DFT results

- clean NiSi(010) (Pnma setting, b the shortest axis), Cl atom (in Cl4Si2; bonded to Si; one of 2 alike) of reacted Si2Cl6 (split into Cl4Si2 (on Ni and Si) and 2 × Cl (on Si)), θ = 0.89 nm⁻²: PBEsol ΔSCF on r2SCAN+rVV10 geometries (remark: its lab check passed, but had no case like this; the thin slab distorts; the surface is metastable, as it has a lower form; other products may be lower) core-level Cl 2p3/2 binding energy (from the Fermi level, calibrated to one measured line) 198.92 eV
- clean Al(111), Cl atom (bonded to Al of the surface) of adsorbed atomic Cl, θ = 0.91 nm⁻²: RPBE ΔSCF on r2SCAN+rVV10 geometries (remark: its lab check passed, but had no case like this) core-level Cl 2p3/2 binding energy (from the Fermi level, calibrated to one measured line) 198.16 eV